crystal & space group & system & theory & remark & result & experiment \\
\hline
ordered Ga$_{0.5}$Al$_{0.5}$Sb & C222 & - & hybrid DFT (HSE06) & - & computed width of the largest electronic gap close to E$_F$ 1.275 eV; computed gap between the highest occupied and lowest unoccupied levels 1.275 eV & - \\
In$_3$PAsSb & Pmm2 & neutral As-on-P antisite defect (site 2 of 2), 24-atom cell & r2SCAN0 & - & computed width of the largest electronic gap close to E$_F$ 1.030 eV; computed gap between the highest occupied and lowest unoccupied levels 1.030 eV & - \\
Ca$_2$HgBr$_6$ & C2/m & neutral vacancy on the Ca sublattice, 27-atom cell & r2SCAN+D3(BJ) & - & computed width of the largest electronic gap close to E$_F$ 1.847 eV; computed gap between the highest occupied and lowest unoccupied levels 0.688 eV & - \\
NaLuRuH$_6$ & F-43m & - & hybrid DFT (HSE06) & - & computed width of the largest electronic gap close to E$_F$ 4.059 eV; computed gap between the highest occupied and lowest unoccupied levels 4.059 eV & - \\
RbMnI$_3$ & P-1 & neutral Li interstitial, 30-atom cell & DD-RSH-CAM & - & computed width of the largest electronic gap close to E$_F$ 4.013 eV; computed gap between the highest occupied and lowest unoccupied levels 1.328 eV; net spin magnetization integrated over the cell 1 μ_B; maximum atom-resolved spin moment 4.790 μ_B & - \\
ordered InP$_{0.5}$As$_{0.5}$ & P1 & neutral P-on-As antisite defect (site 2 of 2), 32-atom cell & DFT (r2SCAN) & - & computed width of the largest electronic gap close to E$_F$ 0.550 eV; computed gap between the highest occupied and lowest unoccupied levels 0.550 eV & - \\
NaFeSe2O8 & C2/m & Cl substituting for O (site 3 of 3), 1 in 24 & r2SCAN+rVV10 & - & computed width of the largest electronic gap close to E$_F$ 1.433 eV; computed gap between the highest occupied and lowest unoccupied levels 0.000 eV & - \\
Pb$_7$S$_5$SeTe & Imm2 & neutral vacancy on the Pb sublattice (site 2 of 7), 28-atom cell & hybrid DFT (HSE06) & - & computed width of the largest electronic gap close to E$_F$ 0.928 eV; computed gap between the highest occupied and lowest unoccupied levels 0.000 eV & - \\
KYIn2Cl6 & R3 & - & hybrid DFT (HSE06) & - & computed width of the largest electronic gap close to E$_F$ 4.608 eV; computed gap between the highest occupied and lowest unoccupied levels 4.608 eV & - \\
MgMnTeO$_6$ & P312 & neutral vacancy on the O sublattice, 27-atom cell & DFT (r2SCAN) & not the ground state & computed width of the largest electronic gap close to E$_F$ 1.106 eV; computed gap between the highest occupied and lowest unoccupied levels 1.106 eV & - \\
SrTiP2O8 & C2/c & Si substituting for P, 1 in 8 & r2SCAN+D3(BJ)-ATM & - & computed width of the largest electronic gap close to E$_F$ 2.449 eV; computed gap between the highest occupied and lowest unoccupied levels 0.736 eV & undoped SrTiP2O8 (phase not stated): optical gap = 3.6 eV (UV absorption edge, UV-Vis absorption) \\
TiSn$_2$PtS$_8$ & P-3m1 & Sn-site Bi, 1 in 6 & HSE06+D3(BJ) & - & computed width of the largest electronic gap close to E$_F$ 0.429 eV; computed gap between the highest occupied and lowest unoccupied levels 0.000 eV & - \\
Tl$_4$ZrS$_4$ & C2/m & - & DD-PBE0 & - & computed width of the largest electronic gap close to E$_F$ 1.704 eV; computed gap between the highest occupied and lowest unoccupied levels 1.704 eV & - \\
Pb$_2$FeTaO$_6$ & Amm2 & neutral vacancy on the Pb sublattice, 30-atom cell & HISS & not the ground state & computed width of the largest electronic gap close to E$_F$ 1.063 eV; computed gap between the highest occupied and lowest unoccupied levels 1.063 eV; net spin magnetization integrated over the cell 13 μ_B; maximum atom-resolved spin moment 4.189 μ_B & - \\
ordered Cd$_{0.75}$Hg$_{0.25}$Se & Pmn2$_1$ & - & DD-r2SCANH+SOC & - & computed width of the largest electronic gap close to E$_F$ 1.223 eV; computed gap between the highest occupied and lowest unoccupied levels 1.223 eV & - \\
chalcopyrite CuInS$_2$ & - & In-site W, 1 in 10 & hybrid DFT (HSE06) & - & computed width of the largest electronic gap close to E$_F$ 0.584 eV; computed gap between the highest occupied and lowest unoccupied levels 0.342 eV; net spin magnetization integrated over the cell 1 μ_B; maximum atom-resolved spin moment 0.596 μ_B & undoped CuInS2 (chalcopyrite, I-42d): band gap = 1.5 eV (298 K) \\